Computed values

Within PBEsol, K2Mg2PAs (P4mm) is found to have a mean electron effective mass of 0.17 electron masses.
Within LDA, TlHBr (Immm) is found to have a mean electron effective mass of 0.41 electron masses.
Within TASK, Li2BrClF8 (P-4) (remark: doubtful) is found to have a mean electron effective mass of 8.08 electron masses.
Within MS1, Sb2OSeS (P1) is found to have a mean electron effective mass of 0.32 electron masses.
Within HSE06, AgGaPH (P3m1) is found to have a mean electron effective mass of 0.32 electron masses.
RbLi5O6 (Imm2) was studied in vdW-DF2 (remark: doubtful), where its mean electron effective mass equals 1.05 electron masses.
Mg3NCl2I (Pm) was studied in LDA, where its mean electron effective mass equals 0.29 electron masses.
Within PBEsol, CaSc2Se4 (I422) is found to have a mean electron effective mass of 1.00 electron masses.
Sr3SeTe2 (P-3m1) was studied in MS0, where its mean electron effective mass equals 0.38 electron masses.
Within r2SCAN, Lu2Sc2S3O4 (Amm2) is found to have a mean electron effective mass of 0.36 electron masses.
In2Ga2SeS3 (Pm) was studied in PBEsol, where its mean electron effective mass equals 0.36 electron masses.
MgCd2Zn3S6 (Pmm2) was studied in PBEsol, where its mean electron effective mass equals 0.17 electron masses.
Within r2SCAN, Cs3La3Te2S4 (P1) (remark: doubtful) is found to have a mean electron effective mass of 0.75 electron masses.
Within PBEsol, PtHgF6 (R-3) is found to have a mean electron effective mass of 2.23 electron masses.
Within LDA, Al2B4N5P (R3) is found to have a mean electron effective mass of 1.04 electron masses.
Within mBEEF, RbCa3ZnPAs2 (Pmm2) is found to have a mean electron effective mass of 0.25 electron masses.
Within PBEsol, Pb8S3SeTe4 (R-3m) is found to have a mean electron effective mass of 0.12 electron masses.
Within r2SCAN, Na2InAlSeS3 (P1) is found to have a mean electron effective mass of 0.32 electron masses.
InAlTe3 (Cmc21) was studied in rVV10 (remark: doubtful: the gap is so narrow that the bands may be inverted), where its mean electron effective mass equals 0.09 electron masses.
BaCaGe4O10 (P1) was studied in r2SCAN, where its mean electron effective mass equals 0.34 electron masses.
MgHg3ZnS5 (R3m) was studied in PBEsol, where its mean electron effective mass equals 0.06 electron masses.
Within SCAN+rVV10, Ca3BSbO3 (P63/mmc) is found to have a mean electron effective mass of 0.69 electron masses.
Within r2SCAN, NaAlSnTe4 (I-4) is found to have a mean electron effective mass of 0.52 electron masses.
Within rMS-RPBEl, ordered MgSe0.5Te0.5 (R-3m) is found to have a mean electron effective mass of 0.26 electron masses.